Relaxed structures from a DFT study of Cu substituting for Co at the coincidence interface of B20 CoSi(001) with Ta-terminated WC-type TaN(0001)

They can include metastable forms and reference structures, such as a clean host or a free molecule. Learned potentials proposed many of the starting structures, and made any amorphous part.

A periodic cell (Co79CuN63Si80Ta84), relaxed in r2SCAN with the first 74 atoms held:
307
Lattice="8.7644 0 0 -4.3822 17.5288 0 -0.3116 -1.0505 22.454" pbc="T T T"
Co 3.882 3.992 0.503
Co -0.502 4.121 0.508
Co 3.947 8.681 0.545
Co -0.561 8.758 0.528
Si 7.466 1.862 0.631
Si 3.067 6.29 0.577
Si -1.336 6.476 0.585
Si 2.982 1.716 0.663
Si 3.086 10.933 0.671
Si -1.466 11.014 0.71
Co -0.606 13.179 0.732
Co -0.593 17.106 0.742
Co 4.016 17.264 0.721
Co 4.055 13.082 0.756
Si 3.081 15.164 0.82
Si 1.692 13.062 0.906
Si -1.637 15.138 0.925
Si 1.684 17.248 0.906
Si 1.688 8.6 0.998
Si 1.69 4.043 1.128
Si 6.053 4.155 1.085
Co 0.833 6.434 1.306
Co 5.19 6.435 1.349
Si 6.054 8.641 1.275
Co 0.816 10.894 1.315
Co 5.2 1.917 1.366
Co 0.803 1.946 1.489
Co 0.853 15.151 1.524
Si -2.711 17.23 1.525
Co 5.17 10.843 1.577
Si -2.705 12.961 1.594
Co -3.662 15.147 1.78
N -0.018 4.941 19.437
N -0.019 -0.039 19.543
N 2.909 -0.026 19.532
N 5.828 0.007 19.532
N 7.292 2.448 19.5
N 1.429 2.474 19.473
N 4.379 2.505 19.486
N 2.913 4.954 19.464
N 5.825 4.983 19.461
N -1.473 7.415 19.494
N 1.437 7.44 19.463
N 4.38 7.473 19.518
N 0.001 9.927 19.483
N 2.921 9.933 19.542
N -2.922 9.959 19.544
N -1.463 12.439 19.6
N 1.44 12.474 19.552
N 4.381 12.469 19.633
N -2.93 14.991 19.624
N 0.008 15.025 19.561
N 2.909 14.967 19.618
Ta -1.467 4.138 20.834
Ta 2.89 1.722 20.862
Ta 2.886 6.648 20.875
Ta -1.422 9.074 20.869
Ta 4.372 -0.806 21.004
Ta 7.263 -0.847 20.96
Ta 0.023 1.628 21.005
Ta 5.803 1.726 21.044
Ta 1.437 4.118 21.017
Ta 4.364 4.226 20.956
Ta 0.008 6.552 20.969
Ta 5.821 6.644 21.05
Ta 1.441 9.048 21.025
Ta 4.381 9.159 21.033
Ta 0.008 11.543 21.02
Ta 2.894 11.606 20.99
Ta -1.439 14.159 20.99
Ta 1.46 -0.855 21.132
Ta 1.414 14.095 21.057
Ta -2.907 11.592 21.153
Ta 4.412 14.145 21.185
Co -1.399 5.436 2.616
Co 2.995 5.398 2.647
Co 7.343 0.997 2.732
Si 3.889 3.242 2.731
Si -0.53 3.279 2.733
Si -0.49 7.729 2.709
Si 3.859 7.706 2.718
Co 2.949 9.841 2.704
Co -1.384 9.892 2.744
Co 3.026 1.012 2.818
Si -0.464 12.105 2.866
Si 3.827 12.083 2.911
Co 2.942 14.164 2.883
Si -0.48 16.392 2.941
Co -1.382 14.21 2.978
Si 3.799 16.441 2.965
Si 0.852 5.485 3.46
Si 5.243 5.482 3.475
Si 0.843 9.899 3.528
Si 0.834 1.081 3.632
Si 5.248 1.057 3.578
Co 1.741 3.223 3.601
Co 6.115 3.218 3.578
Co 1.727 7.646 3.581
Co 6.123 7.648 3.575
Si 5.233 9.88 3.624
Si 0.853 14.226 3.707
Co -2.648 12.01 3.784
Co 1.712 12.004 3.778
Si -3.551 14.235 3.82
Co -2.651 16.37 3.821
Co 1.717 16.354 3.803
Co -0.466 4.172 4.838
Co 3.937 4.163 4.841
Si -1.33 6.316 4.876
Si 3.043 6.309 4.864
Co 3.916 8.548 4.886
Co -0.471 8.563 4.879
Co 3.935 -0.221 5.035
Co 8.293 -0.217 5.038
Si 3.051 1.921 4.966
Si 7.42 1.923 4.965
Si -1.324 10.689 5.043
Si 3.035 10.676 5.032
Co -0.463 12.916 5.079
Co 3.901 12.907 5.079
Si 3.03 15.057 5.143
Si -1.335 15.064 5.154
Si 1.658 4.128 5.696
Si 6.079 4.112 5.704
Co 0.786 6.364 5.742
Co 5.198 6.372 5.734
Si 1.664 8.506 5.738
Co 0.79 1.988 5.819
Co 5.215 1.964 5.82
Si 6.075 8.502 5.764
Si 1.658 -0.265 5.886
Co 0.789 10.726 5.906
Co 5.176 10.734 5.913
Si -2.707 12.865 5.947
Si 1.672 12.859 5.934
Si 1.68 17.247 5.898
Co -3.596 15.12 6.016
Co 0.806 15.102 5.995
Si 3.885 3.299 7.038
Co -1.372 5.428 7.003
Co 2.982 5.435 6.978
Co 2.995 1.071 7.114
Co 7.389 1.069 7.13
Si 3.882 7.676 7.093
Co 2.97 9.792 7.139
Si -0.509 3.306 7.186
Si -0.525 7.652 7.175
Co -1.39 9.784 7.164
Si -0.517 12.028 7.325
Si 3.863 12.03 7.334
Co -1.406 14.191 7.289
Co 2.981 14.187 7.279
Si -0.508 16.44 7.276
Si 3.86 16.456 7.369
Si 5.293 5.506 7.83
Co 1.716 3.263 7.942
Si 0.805 5.464 7.884
Co 1.685 7.615 7.93
Si 0.804 1.119 7.957
Si 5.276 1.147 7.988
Co 6.171 3.241 8
Co 6.144 7.581 8.027
Si 0.821 9.818 8.026
Si 5.266 9.85 8.017
Si 0.857 14.247 8.135
Si -3.557 14.262 8.146
Co -2.669 16.449 8.136
Co -2.644 11.977 8.192
Co 1.717 11.954 8.153
Co 1.763 16.405 8.184
Co 3.997 4.22 9.057
Si 3.052 6.334 9.191
Co 3.936 8.541 9.231
Co 3.936 -0.124 9.319
Si 3.09 2.016 9.263
Co -0.502 4.238 9.403
Co -0.488 8.51 9.421
Co -0.479 12.958 9.485
Co 3.88 12.955 9.512
Co 8.313 -0.027 9.58
Si 3.039 10.622 9.623
Si -1.344 15.165 9.589
Si -1.338 10.703 9.751
Si 3.018 15.122 9.844
Si -1.362 6.346 9.872
Si 7.354 2.121 9.968
Si 2.027 4.324 9.965
Si 6.011 4.291 10.042
Co 5.061 2.164 10.132
Cu 0.926 2.269 10.128
Co 0.945 6.278 10.072
Co 5.035 6.357 10.072
Si 1.819 8.367 10.071
Si 6.009 -0.057 10.21
Si 1.821 -0.036 10.172
Si 6.002 8.427 10.152
Si 1.647 12.806 10.247
Si -2.72 12.977 10.25
Co 0.856 10.524 10.285
Co 5.208 10.658 10.289
Co 0.767 15.202 10.31
Co -3.508 15.253 10.318
Ta 2.881 1.594 12.146
Ta 4.325 4.15 12.103
Ta 2.897 6.631 12.135
Ta 4.325 9.144 12.228
Ta -1.449 9.248 12.232
Ta -1.459 14.175 12.249
Ta -0.053 1.517 12.316
Ta 5.832 1.592 12.336
Ta 1.383 4.131 12.297
Ta 7.311 4.064 12.261
Ta -0.045 6.663 12.277
Ta 5.871 6.65 12.291
Ta 2.925 11.639 12.254
Ta 0 11.752 12.307
Ta 4.355 14.08 12.328
Ta 2.925 16.571 12.286
Ta -0.02 16.683 12.276
Ta 1.453 9.226 12.39
Ta -2.941 11.664 12.444
Ta 1.478 14.176 12.42
Ta -2.985 16.604 12.44
N 1.439 2.423 13.712
N 4.352 2.455 13.672
N 5.817 4.949 13.675
N -0.047 4.994 13.738
N 2.897 4.975 13.659
N -1.476 7.516 13.735
N 1.44 7.477 13.721
N 4.369 7.475 13.704
N -0.03 -0.082 13.832
N 2.896 -0.054 13.762
N 5.819 -0.085 13.772
N 7.295 2.442 13.764
N -0.023 10.023 13.774
N 2.924 9.986 13.774
N 5.826 9.966 13.765
N -1.468 12.506 13.815
N 1.448 12.471 13.809
N 4.379 12.462 13.849
N -2.936 14.936 13.809
N -0.02 14.993 13.784
N 2.926 14.957 13.84
Ta 2.902 1.623 15.145
Ta 1.44 4.127 15.143
Ta 4.359 4.127 15.106
Ta 2.906 6.636 15.122
Ta -0.018 1.617 15.195
Ta 5.82 1.617 15.184
Ta 7.281 4.127 15.152
Ta -0.019 6.646 15.159
Ta 5.823 6.637 15.152
Ta -1.475 9.147 15.181
Ta 1.448 9.142 15.202
Ta 4.371 9.136 15.183
Ta 2.913 11.644 15.229
Ta -0.012 11.653 15.228
Ta -1.47 14.148 15.234
Ta -2.936 16.638 15.25
Ta -0.019 16.648 15.207
Ta 2.903 16.639 15.23
Ta -2.93 11.644 15.261
Ta 1.448 14.142 15.258
Ta 4.372 14.137 15.265
N 1.444 2.461 16.607
N 4.362 2.466 16.595
N 7.284 2.452 16.619
N -0.013 4.961 16.591
N 2.905 4.962 16.574
N 5.818 4.965 16.584
N -1.48 7.464 16.608
N 1.449 7.464 16.604
N 4.368 7.467 16.605
N -0.01 9.972 16.644
N -0.016 -0.053 16.673
N 2.906 -0.045 16.651
N 5.826 -0.045 16.655
N 2.916 9.97 16.653
N 5.828 9.968 16.658
N -1.472 12.479 16.696
N 1.453 12.474 16.686
N 4.372 12.475 16.71
N -2.934 14.973 16.709
N -0.015 14.982 16.685
N 2.914 14.973 16.704
Ta 2.906 1.632 18.046
Ta -1.481 4.128 18.024
Ta 1.446 4.131 18.044
Ta 4.366 4.138 18.031
Ta -0.014 6.623 18.045
Ta 2.91 6.628 18.03
Ta -0.018 1.623 18.08
Ta 5.825 1.633 18.08
Ta 5.825 6.632 18.061
Ta -1.474 9.125 18.065
Ta 1.455 9.129 18.085
Ta 4.375 9.134 18.098
Ta -0.008 11.635 18.119
Ta 2.916 11.635 18.13
Ta -1.468 14.145 18.148
Ta 1.451 14.146 18.145
Ta -2.935 16.651 18.146
Ta -0.013 16.663 18.11
Ta 2.907 16.65 18.12
Ta -2.93 11.638 18.163
Ta 4.374 14.142 18.187

A periodic cell (Co79CuN63Si80Ta84), relaxed in r2SCAN with the first 74 atoms held:
307
Lattice="8.7644 0 0 -4.3822 17.5288 0 -0.3116 -1.0505 22.454" pbc="T T T"
Co 3.882 3.992 0.503
Co -0.502 4.121 0.508
Co 3.947 8.681 0.545
Co -0.561 8.758 0.528
Si 7.466 1.862 0.631
Si 3.067 6.29 0.577
Si -1.336 6.476 0.585
Si 2.982 1.716 0.663
Si 3.086 10.933 0.671
Si -1.466 11.014 0.71
Co -0.606 13.179 0.732
Co -0.593 17.106 0.742
Co 4.016 17.264 0.721
Co 4.055 13.082 0.756
Si 3.081 15.164 0.82
Si 1.692 13.062 0.906
Si -1.637 15.138 0.925
Si 1.684 17.248 0.906
Si 1.688 8.6 0.998
Si 1.69 4.043 1.128
Si 6.053 4.155 1.085
Co 0.833 6.434 1.306
Co 5.19 6.435 1.349
Si 6.054 8.641 1.275
Co 0.816 10.894 1.315
Co 5.2 1.917 1.366
Co 0.803 1.946 1.489
Co 0.853 15.151 1.524
Si -2.711 17.23 1.525
Co 5.17 10.843 1.577
Si -2.705 12.961 1.594
Co -3.662 15.147 1.78
N -0.018 4.941 19.437
N -0.019 -0.039 19.543
N 2.909 -0.026 19.532
N 5.828 0.007 19.532
N 7.292 2.448 19.5
N 1.429 2.474 19.473
N 4.379 2.505 19.486
N 2.913 4.954 19.464
N 5.825 4.983 19.461
N -1.473 7.415 19.494
N 1.437 7.44 19.463
N 4.38 7.473 19.518
N 0.001 9.927 19.483
N 2.921 9.933 19.542
N -2.922 9.959 19.544
N -1.463 12.439 19.6
N 1.44 12.474 19.552
N 4.381 12.469 19.633
N -2.93 14.991 19.624
N 0.008 15.025 19.561
N 2.909 14.967 19.618
Ta -1.467 4.138 20.834
Ta 2.89 1.722 20.862
Ta 2.886 6.648 20.875
Ta -1.422 9.074 20.869
Ta 4.372 -0.806 21.004
Ta 7.263 -0.847 20.96
Ta 0.023 1.628 21.005
Ta 5.803 1.726 21.044
Ta 1.437 4.118 21.017
Ta 4.364 4.226 20.956
Ta 0.008 6.552 20.969
Ta 5.821 6.644 21.05
Ta 1.441 9.048 21.025
Ta 4.381 9.159 21.033
Ta 0.008 11.543 21.02
Ta 2.894 11.606 20.99
Ta -1.439 14.159 20.99
Ta 1.46 -0.855 21.132
Ta 1.414 14.095 21.057
Ta -2.907 11.592 21.153
Ta 4.412 14.145 21.185
Co -1.407 5.438 2.615
Co 2.986 5.401 2.645
Co 7.333 0.995 2.729
Si 3.878 3.241 2.728
Si -0.54 3.278 2.729
Si -0.498 7.731 2.708
Si 3.852 7.708 2.717
Co 2.942 9.844 2.705
Co -1.392 9.894 2.745
Co 3.014 1.012 2.819
Si -0.472 12.105 2.868
Si 3.819 12.082 2.912
Co 2.933 14.163 2.883
Si -0.492 16.391 2.942
Co -1.393 14.211 2.981
Si 3.791 16.439 2.963
Si 0.841 5.488 3.457
Si 5.232 5.484 3.473
Si 0.834 9.9 3.53
Si 0.821 1.079 3.632
Si 5.235 1.055 3.575
Co 1.728 3.225 3.594
Co 6.103 3.219 3.571
Co 1.717 7.651 3.578
Co 6.112 7.653 3.574
Si 5.223 9.883 3.626
Si 0.841 14.225 3.709
Co -2.658 12.011 3.786
Co 1.702 12.005 3.781
Si -3.563 14.235 3.823
Co -2.665 16.371 3.825
Co 1.705 16.352 3.798
Co -0.488 4.175 4.829
Co 3.921 4.166 4.833
Si -1.347 6.321 4.873
Si 3.03 6.313 4.86
Co -0.485 8.567 4.878
Co 3.901 8.552 4.887
Co 3.916 -0.218 5.035
Co 8.27 -0.219 5.038
Si 3.024 1.922 4.966
Si 7.403 1.922 4.956
Si -1.339 10.691 5.048
Si 3.021 10.677 5.037
Co -0.48 12.918 5.083
Co 3.885 12.908 5.081
Si 3.011 15.054 5.146
Si -1.354 15.067 5.159
Si 1.638 4.134 5.679
Si 6.057 4.116 5.696
Co 0.767 6.372 5.734
Co 5.18 6.374 5.731
Si 1.649 8.507 5.739
Co 0.764 1.981 5.816
Co 5.192 1.973 5.806
Si 6.058 8.504 5.767
Si 1.626 -0.263 5.897
Co 0.773 10.727 5.912
Co 5.16 10.737 5.92
Si 1.655 12.859 5.938
Si 1.661 17.239 5.886
Si -2.725 12.867 5.952
Co -3.618 15.122 6.023
Co 0.783 15.103 6
Si 3.863 3.303 7.039
Co -1.404 5.433 6.998
Co 2.965 5.443 6.967
Co 2.951 1.072 7.11
Co 7.358 1.072 7.122
Si 3.861 7.672 7.101
Co 2.951 9.789 7.145
Si -0.552 3.308 7.154
Si -0.547 7.655 7.172
Co -1.411 9.787 7.167
Si -0.539 12.029 7.33
Si 3.842 12.03 7.34
Co -1.433 14.194 7.295
Co 2.956 14.188 7.284
Si -0.545 16.441 7.287
Si 3.834 16.463 7.368
Si 5.262 5.501 7.829
Si 5.228 1.117 7.921
Co 1.679 3.303 7.88
Si 0.78 5.47 7.866
Co 1.667 7.607 7.935
Si 0.762 1.171 8.017
Co 6.137 3.211 8.005
Co 6.12 7.582 8.025
Si 0.804 9.813 8.03
Si 5.243 9.847 8.024
Si 0.829 14.245 8.138
Co -2.664 11.979 8.198
Co 1.695 11.95 8.158
Si -3.581 14.273 8.155
Co 1.719 16.406 8.175
Co -2.69 16.459 8.154
Co 3.964 4.216 9.064
Si 2.931 2.022 9.246
Si 3.017 6.303 9.204
Co 3.907 8.535 9.239
Co 3.899 -0.066 9.335
Co -0.545 4.237 9.345
Co -0.507 8.503 9.414
Co 8.235 -0.059 9.543
Co -0.507 12.965 9.49
Co 3.855 12.959 9.515
Si 3.014 10.611 9.633
Si -1.38 15.193 9.613
Si -1.358 10.705 9.756
Si 2.989 15.12 9.849
Si 7.378 2.116 9.948
Si 1.952 4.247 9.937
Si -1.375 6.35 9.867
Si 6.003 4.331 10.037
Cu 4.96 2.17 10.1
Co 0.92 6.233 10.07
Co 5.008 6.365 10.077
Si 1.781 8.334 10.085
Si 5.986 -0.103 10.219
Si 1.715 0.057 10.177
Co 0.892 2.259 10.152
Si 5.984 8.429 10.151
Co 0.831 10.513 10.293
Co 5.188 10.658 10.291
Si 1.621 12.796 10.251
Si -2.747 12.988 10.251
Co 0.733 15.2 10.315
Co -3.537 15.283 10.331
Ta 4.354 4.131 12.109
Ta 2.897 6.629 12.132
Ta 2.906 1.585 12.157
Ta 7.327 4.069 12.244
Ta 4.332 9.143 12.235
Ta -1.442 9.247 12.228
Ta -1.452 14.17 12.247
Ta -0.011 1.521 12.281
Ta 5.876 1.585 12.344
Ta 1.405 4.142 12.303
Ta -0.036 6.669 12.275
Ta 5.879 6.655 12.29
Ta 2.929 11.637 12.253
Ta 0.002 11.751 12.314
Ta 4.357 14.078 12.334
Ta 2.943 16.561 12.286
Ta -0.011 16.678 12.289
Ta 1.462 9.231 12.394
Ta -2.937 11.662 12.443
Ta 1.486 14.173 12.42
Ta -2.961 16.588 12.446
N 1.451 2.42 13.702
N 4.367 2.453 13.683
N 5.835 4.948 13.67
N -0.028 4.997 13.734
N 2.912 4.975 13.66
N -1.469 7.518 13.736
N 1.451 7.478 13.721
N 4.377 7.474 13.705
N -0.007 -0.092 13.828
N 2.912 -0.054 13.769
N 5.837 -0.083 13.771
N 7.313 2.445 13.751
N -0.019 10.022 13.775
N 2.931 9.987 13.779
N 5.831 9.965 13.765
N -1.463 12.505 13.818
N 1.453 12.471 13.811
N -2.929 14.931 13.815
N -0.011 14.989 13.786
N 2.937 14.956 13.842
N 4.384 12.46 13.851
Ta 2.914 1.623 15.146
Ta 1.45 4.126 15.142
Ta 4.371 4.127 15.107
Ta 7.292 4.127 15.146
Ta 2.914 6.636 15.123
Ta -0.008 1.615 15.187
Ta 5.831 1.618 15.181
Ta -0.011 6.646 15.158
Ta 5.831 6.636 15.151
Ta -1.47 9.146 15.181
Ta 1.454 9.142 15.204
Ta 4.377 9.136 15.185
Ta 2.917 11.643 15.231
Ta -0.007 11.652 15.23
Ta -1.463 14.146 15.237
Ta -0.008 16.648 15.211
Ta 2.915 16.639 15.229
Ta -2.925 11.642 15.262
Ta 1.455 14.142 15.259
Ta 4.379 14.134 15.268
Ta -2.925 16.636 15.252
N 1.451 2.46 16.604
N 4.371 2.465 16.596
N 7.292 2.453 16.615
N -0.007 4.961 16.59
N 2.913 4.962 16.574
N 5.826 4.964 16.582
N -1.475 7.463 16.608
N 1.454 7.463 16.605
N 4.373 7.466 16.605
N -0.007 9.971 16.645
N -0.009 -0.053 16.671
N 2.914 -0.045 16.652
N 5.833 -0.045 16.656
N 2.92 9.97 16.655
N 5.832 9.967 16.659
N -1.468 12.478 16.697
N 1.457 12.473 16.688
N 4.377 12.473 16.712
N -2.928 14.971 16.711
N -0.009 14.982 16.687
N 2.92 14.973 16.705
Ta 2.91 1.632 18.047
Ta -1.477 4.127 18.022
Ta 1.449 4.13 18.043
Ta 4.37 4.138 18.031
Ta -0.012 6.622 18.044
Ta 2.913 6.627 18.03
Ta -0.014 1.623 18.078
Ta 5.829 1.633 18.08
Ta 5.828 6.631 18.061
Ta -1.471 9.125 18.065
Ta 1.457 9.128 18.085
Ta 4.377 9.133 18.098
Ta -0.006 11.634 18.119
Ta 2.918 11.635 18.13
Ta -1.465 14.145 18.149
Ta 1.454 14.146 18.146
Ta -2.932 16.651 18.146
Ta -0.009 16.663 18.111
Ta 2.91 16.651 18.119
Ta -2.928 11.638 18.163
Ta 4.376 14.141 18.188

A periodic cell (Co79CuN63Si80Ta84), relaxed in r2SCAN with the first 74 atoms held:
307
Lattice="8.7644 0 0 -4.3822 17.5288 0 -0.3116 -1.0505 22.454" pbc="T T T"
Co 3.882 3.992 0.503
Co -0.502 4.121 0.508
Co 3.947 8.681 0.545
Co -0.561 8.758 0.528
Si 7.466 1.862 0.631
Si 3.067 6.29 0.577
Si -1.336 6.476 0.585
Si 2.982 1.716 0.663
Si 3.086 10.933 0.671
Si -1.466 11.014 0.71
Co -0.606 13.179 0.732
Co -0.593 17.106 0.742
Co 4.016 17.264 0.721
Co 4.055 13.082 0.756
Si 3.081 15.164 0.82
Si 1.692 13.062 0.906
Si -1.637 15.138 0.925
Si 1.684 17.248 0.906
Si 1.688 8.6 0.998
Si 1.69 4.043 1.128
Si 6.053 4.155 1.085
Co 0.833 6.434 1.306
Co 5.19 6.435 1.349
Si 6.054 8.641 1.275
Co 0.816 10.894 1.315
Co 5.2 1.917 1.366
Co 0.803 1.946 1.489
Co 0.853 15.151 1.524
Si -2.711 17.23 1.525
Co 5.17 10.843 1.577
Si -2.705 12.961 1.594
Co -3.662 15.147 1.78
N -0.018 4.941 19.437
N -0.019 -0.039 19.543
N 2.909 -0.026 19.532
N 5.828 0.007 19.532
N 7.292 2.448 19.5
N 1.429 2.474 19.473
N 4.379 2.505 19.486
N 2.913 4.954 19.464
N 5.825 4.983 19.461
N -1.473 7.415 19.494
N 1.437 7.44 19.463
N 4.38 7.473 19.518
N 0.001 9.927 19.483
N 2.921 9.933 19.542
N -2.922 9.959 19.544
N -1.463 12.439 19.6
N 1.44 12.474 19.552
N 4.381 12.469 19.633
N -2.93 14.991 19.624
N 0.008 15.025 19.561
N 2.909 14.967 19.618
Ta -1.467 4.138 20.834
Ta 2.89 1.722 20.862
Ta 2.886 6.648 20.875
Ta -1.422 9.074 20.869
Ta 4.372 -0.806 21.004
Ta 7.263 -0.847 20.96
Ta 0.023 1.628 21.005
Ta 5.803 1.726 21.044
Ta 1.437 4.118 21.017
Ta 4.364 4.226 20.956
Ta 0.008 6.552 20.969
Ta 5.821 6.644 21.05
Ta 1.441 9.048 21.025
Ta 4.381 9.159 21.033
Ta 0.008 11.543 21.02
Ta 2.894 11.606 20.99
Ta -1.439 14.159 20.99
Ta 1.46 -0.855 21.132
Ta 1.414 14.095 21.057
Ta -2.907 11.592 21.153
Ta 4.412 14.145 21.185
Co -1.4 5.432 2.615
Co 2.994 5.395 2.645
Co 7.341 0.993 2.731
Si 3.886 3.236 2.731
Si -0.532 3.274 2.733
Si -0.491 7.725 2.709
Si 3.858 7.702 2.718
Co 2.949 9.837 2.704
Co -1.384 9.887 2.743
Co 3.024 1.008 2.82
Si -0.464 12.101 2.864
Si 3.825 12.079 2.91
Co 2.942 14.161 2.882
Si -0.481 16.391 2.943
Co -1.381 14.208 2.978
Si 3.799 16.439 2.966
Si 0.85 5.478 3.458
Si 5.242 5.475 3.473
Si 0.842 9.891 3.528
Si 0.832 1.076 3.636
Si 5.246 1.051 3.581
Co 1.74 3.214 3.6
Co 6.114 3.209 3.578
Co 1.726 7.64 3.581
Co 6.122 7.642 3.575
Si 5.232 9.872 3.623
Si 0.853 14.221 3.705
Co -2.647 12.001 3.779
Co 1.712 11.995 3.776
Si -3.552 14.229 3.815
Co 1.716 16.35 3.803
Co -2.652 16.368 3.826
Co -0.47 4.162 4.836
Co 3.937 4.154 4.837
Si -1.333 6.307 4.876
Si 3.043 6.301 4.863
Co 3.915 8.54 4.889
Co -0.472 8.554 4.88
Co 3.934 -0.227 5.042
Co 8.291 -0.224 5.042
Si 3.04 1.908 4.976
Si 7.417 1.911 4.968
Si -1.325 10.677 5.043
Si 3.034 10.665 5.033
Co -0.462 12.906 5.075
Co 3.902 12.896 5.074
Si -1.329 15.061 5.149
Si 3.029 15.052 5.139
Si 1.656 4.117 5.687
Si 6.073 4.102 5.701
Co 0.784 6.356 5.737
Co 5.194 6.361 5.735
Si 1.663 8.493 5.74
Co 0.783 1.963 5.831
Co 5.211 1.951 5.823
Si 6.072 8.489 5.767
Si 1.647 -0.272 5.907
Co 0.79 10.712 5.908
Co 5.176 10.719 5.914
Si -2.701 12.85 5.931
Si 1.672 12.847 5.93
Si 1.682 17.236 5.903
Co -3.598 15.117 6.002
Co 0.81 15.096 5.996
Si 3.879 3.286 7.037
Co -1.381 5.417 7.003
Co 2.984 5.427 6.972
Co 7.393 1.05 7.138
Co 2.975 1.054 7.133
Si 3.877 7.656 7.105
Co 2.969 9.773 7.144
Si -0.518 3.29 7.166
Si -0.529 7.636 7.174
Co -1.392 9.769 7.169
Si -0.513 12.011 7.314
Si 3.855 12.007 7.33
Co -1.392 14.181 7.275
Co 2.982 14.171 7.264
Si -0.506 16.437 7.276
Si 3.878 16.452 7.39
Si 5.284 5.489 7.832
Co 1.717 3.272 7.892
Si 0.806 5.452 7.869
Co 1.686 7.593 7.938
Si 0.792 1.143 8.046
Si 5.27 1.135 7.988
Co 6.16 3.22 7.985
Co 6.138 7.564 8.031
Si 0.825 9.797 8.029
Si 5.255 9.822 8.019
Si -3.557 14.192 8.064
Si 0.869 14.235 8.134
Co 1.725 11.934 8.158
Co -2.652 11.953 8.166
Co -2.666 16.411 8.178
Co 1.778 16.393 8.199
Co 3.983 4.203 9.06
Si 3.032 6.29 9.216
Co 3.923 8.518 9.248
Co 3.938 -0.121 9.316
Si 3.045 2.032 9.297
Co -0.515 4.218 9.348
Co -0.486 8.479 9.414
Co -0.468 12.92 9.463
Co 3.904 12.978 9.52
Si -1.283 15.137 9.534
Si 3.031 10.596 9.645
Co 8.315 -0.109 9.674
Si -1.336 10.657 9.704
Si 7.401 2.115 9.95
Si 1.966 4.233 9.936
Si -1.367 6.315 9.866
Si 2.966 15.095 9.911
Si 6.007 4.264 10.026
Co 0.935 2.237 10.146
Co 5.061 2.151 10.122
Co 0.932 6.22 10.07
Co 5.03 6.331 10.078
Si 1.792 8.321 10.091
Si 6.008 -0.053 10.219
Si 1.831 0.09 10.186
Si 6 8.403 10.158
Si -2.684 12.875 10.244
Co 0.844 10.508 10.293
Co 5.211 10.635 10.286
Si 1.644 12.782 10.25
Cu -3.501 15.243 10.254
Co 0.757 15.206 10.312
Ta 4.343 4.158 12.11
Ta 2.897 6.639 12.132
Ta 2.902 1.615 12.17
Ta 7.32 4.065 12.244
Ta 4.331 9.148 12.236
Ta -1.449 9.251 12.231
Ta -1.473 14.181 12.226
Ta -0.028 1.542 12.287
Ta 5.842 1.601 12.334
Ta 1.401 4.149 12.302
Ta -0.036 6.677 12.271
Ta 5.873 6.658 12.295
Ta 2.933 11.643 12.254
Ta -0.007 11.762 12.304
Ta 4.344 14.081 12.348
Ta 2.902 16.587 12.318
Ta -0.034 16.687 12.27
Ta 1.458 9.236 12.393
Ta 1.473 14.176 12.415
Ta -3.001 16.626 12.434
Ta -2.946 11.666 12.456
N 1.439 2.431 13.706
N 4.358 2.463 13.68
N -0.037 5.002 13.732
N 2.907 4.98 13.663
N 5.827 4.955 13.674
N -1.473 7.522 13.735
N 1.447 7.484 13.721
N 4.375 7.48 13.708
N -0.037 -0.073 13.831
N 5.815 -0.074 13.775
N 2.891 -0.045 13.76
N 7.298 2.456 13.758
N -0.024 10.027 13.773
N 2.926 9.992 13.78
N 5.826 9.969 13.769
N -1.471 12.509 13.814
N 1.444 12.474 13.808
N -2.937 14.943 13.807
N -0.025 15.001 13.774
N 2.922 14.962 13.845
N 4.371 12.471 13.852
Ta 2.902 1.628 15.147
Ta 1.443 4.133 15.143
Ta 4.364 4.133 15.109
Ta 7.285 4.133 15.147
Ta 2.91 6.641 15.124
Ta -0.019 1.623 15.191
Ta 5.821 1.623 15.183
Ta 5.827 6.641 15.153
Ta -0.015 6.651 15.157
Ta 1.449 9.147 15.204
Ta 4.372 9.141 15.187
Ta -1.474 9.151 15.181
Ta 2.91 11.648 15.232
Ta -0.014 11.657 15.228
Ta -1.474 14.153 15.23
Ta -2.939 16.642 15.244
Ta 2.902 16.645 15.235
Ta -0.022 16.653 15.205
Ta -2.931 11.649 15.265
Ta 1.445 14.147 15.257
Ta 4.37 14.143 15.268
N 2.904 -0.043 16.65
N 1.445 2.464 16.606
N 4.364 2.469 16.596
N 7.286 2.457 16.616
N -0.012 4.965 16.59
N 2.908 4.966 16.575
N 5.822 4.968 16.584
N -1.477 7.467 16.609
N 1.451 7.467 16.605
N 4.37 7.47 16.607
N -0.01 9.976 16.645
N -0.015 -0.049 16.672
N 5.824 -0.041 16.656
N 2.916 9.974 16.655
N 5.828 9.972 16.66
N -1.473 12.483 16.695
N 1.452 12.477 16.686
N 4.371 12.479 16.713
N -2.934 14.977 16.708
N -0.017 14.985 16.683
N 2.913 14.976 16.706
Ta 2.906 1.633 18.046
Ta -1.48 4.13 18.023
Ta 1.447 4.133 18.044
Ta 4.368 4.139 18.032
Ta -0.013 6.625 18.044
Ta 2.911 6.63 18.031
Ta -0.018 1.625 18.079
Ta 5.825 1.635 18.08
Ta 5.826 6.634 18.061
Ta -1.473 9.127 18.065
Ta 1.455 9.13 18.085
Ta 4.375 9.136 18.099
Ta -0.008 11.637 18.118
Ta 2.915 11.637 18.13
Ta -1.469 14.147 18.146
Ta 1.45 14.148 18.145
Ta -2.936 16.653 18.145
Ta -0.013 16.665 18.109
Ta 2.907 16.652 18.12
Ta -2.931 11.64 18.163
Ta 4.374 14.144 18.188
